{"formula": "AlGa2ScO6", "sg": "P4/mmm", "case": "at 9 GPa", "xc": "rSCAN", "electronic DOS in a window of about ±0.2 eV centered on the Fermi energy [states/eV per atom]": 0.485}
{"formula": "MoHfTi2C4", "sg": "C2/m", "case": "+1.2% uniaxial strain along [010]", "xc": "LDA", "electronic DOS in a window of about ±0.2 eV centered on the Fermi energy [states/eV per atom]": 0.334, "energy relative to the unstrained structure [meV atom⁻¹]": 2.222, "uniaxial tensile stress (negative in compression) [GPa]": 5.788}
{"formula": "orthorhombic PtGe", "case": "-3.6% biaxial strain in the (001) plane", "xc": "PBEsol", "electronic DOS in a window of about ±0.2 eV centered on the Fermi energy [states/eV per atom]": 0.272, "energy relative to the unstrained structure [meV atom⁻¹]": 33.20, "mean in-plane stress (negative in compression) [GPa]": -9.406}
{"formula": "NbZrO4", "sg": "P4/mmm", "xc": "PBEsol", "electronic DOS in a window of about ±0.2 eV centered on the Fermi energy [states/eV per atom]": 0.748}
{"formula": "LaB6", "sg": "Pm-3m", "xc": "r2SCAN", "electronic DOS in a window of about ±0.2 eV centered on the Fermi energy [states/eV per atom]": 0.123}
{"formula": "Ti2NbTaSi4", "sg": "Pmmm", "case": "at 2.5 GPa", "xc": "r2SCAN", "electronic DOS in a window of about ±0.2 eV centered on the Fermi energy [states/eV per atom]": 0.481}
{"formula": "NiCoSi2", "sg": "Pmc2_1", "xc": "RPBE", "electronic DOS in a window of about ±0.2 eV centered on the Fermi energy [states/eV per atom]": 0.342}
{"formula": "Ta2Nb2AsBi3", "sg": "C2", "case": "-2% biaxial strain in the (001) plane", "xc": "LDA", "electronic DOS in a window of about ±0.2 eV centered on the Fermi energy [states/eV per atom]": 0.262, "mean in-plane stress (negative in compression) [GPa]": -7.280}
{"formula": "TaNbC2", "sg": "P-6m2", "case": "+1.5% biaxial strain in the (0001) plane", "xc": "PBE", "electronic DOS in a window of about ±0.2 eV centered on the Fermi energy [states/eV per atom]": 0.873, "energy relative to the unstrained structure [meV atom⁻¹]": 9.373, "mean in-plane stress (negative in compression) [GPa]": 8.445}
{"formula": "NbZrLaKO6", "sg": "F-43m", "case": "at 5 GPa", "xc": "PBEsol", "electronic DOS in a window of about ±0.2 eV centered on the Fermi energy [states/eV per atom]": 0.233}
{"formula": "NiRe5", "sg": "Cmmm", "case": "at 7.5 GPa", "xc": "PBE", "electronic DOS in a window of about ±0.2 eV centered on the Fermi energy [states/eV per atom]": 0.757}
{"formula": "α-Ga", "case": "+1% uniaxial strain along [010]", "xc": "PW91", "electronic DOS in a window of about ±0.2 eV centered on the Fermi energy [states/eV per atom]": 0.211, "Fermi-surface average of v_F [10⁵ m/s]": 7.953}
{"formula": "Pd4GeSi3", "sg": "Pm", "case": "-2% biaxial strain in the (010) plane", "xc": "r2SCAN", "electronic DOS in a window of about ±0.2 eV centered on the Fermi energy [states/eV per atom]": 0.217, "energy relative to the unstrained structure [meV atom⁻¹]": 7.525, "mean in-plane stress (negative in compression) [GPa]": -4.007}
{"formula": "MoSnS3Te", "sg": "P3m1", "xc": "r2SCAN+rVV10", "electronic DOS in a window of about ±0.2 eV centered on the Fermi energy [states/eV per atom]": 0.389}
{"formula": "Ni2Zr2Ge3Si", "sg": "Pm", "case": "+5.4% shear strain between [100] and [010]", "xc": "LAK", "electronic DOS in a window of about ±0.2 eV centered on the Fermi energy [states/eV per atom]": 0.292}
{"formula": "ZnCoBa2S4", "sg": "P4/mmm", "xc": "optB86b-vdW", "electronic DOS in a window of about ±0.2 eV centered on the Fermi energy [states/eV per atom]": 0.462, "electron spin polarization in an energy window around E_F [%]": -66.54}
{"formula": "CuCoNb2", "sg": "Pm", "xc": "PBEsol", "electronic DOS in a window of about ±0.2 eV centered on the Fermi energy [states/eV per atom]": 0.991, "Fermi-surface average of v_F [10⁵ m/s]": 2.763}
{"formula": "Ag2Nb2O3Se3", "sg": "R3", "case": "at 16 GPa", "xc": "PBE", "remark": "doubtful", "electronic DOS in a window of about ±0.2 eV centered on the Fermi energy [states/eV per atom]": 0.273}
{"formula": "Mn2Co2N", "sg": "Cmmm", "xc": "PW91", "electronic DOS in a window of about ±0.2 eV centered on the Fermi energy [states/eV per atom]": 0.702, "electron spin polarization in an energy window around E_F [%]": 29.85, "highest spin moment of any atom [Bohr magnetons]": 2.457}
{"formula": "Mo6CoIr", "sg": "Pm-3", "xc": "PBE", "electronic DOS in a window of about ±0.2 eV centered on the Fermi energy [states/eV per atom]": 1.228, "electron spin polarization in an energy window around E_F [%]": -11.48, "highest spin moment of any atom [Bohr magnetons]": 1.187}
{"formula": "NiRuGe2", "sg": "P4/mmm", "case": "+3% biaxial strain in the (001) plane", "xc": "MS2", "electronic DOS in a window of about ±0.2 eV centered on the Fermi energy [states/eV per atom]": 0.542}
{"formula": "TiCo", "sg": "P-3m1", "xc": "rVV10", "electronic DOS in a window of about ±0.2 eV centered on the Fermi energy [states/eV per atom]": 1.367, "electron spin polarization in an energy window around E_F [%]": -42.19, "highest spin moment of any atom [Bohr magnetons]": 1.762}
{"formula": "Ga2Ca", "sg": "Fd-3m", "xc": "AM05", "electronic DOS in a window of about ±0.2 eV centered on the Fermi energy [states/eV per atom]": 0.461}
{"formula": "L12 Fe3Ni", "sg": "Pm-3m", "case": "on the lattice of Fe3Ga", "xc": "MS2", "electronic DOS in a window of about ±0.2 eV centered on the Fermi energy [states/eV per atom]": 1.059, "Fermi-surface average of v_F [10⁵ m/s]": 3.049, "electron spin polarization in an energy window around E_F [%]": -72.07, "highest spin moment of any atom [Bohr magnetons]": 2.733}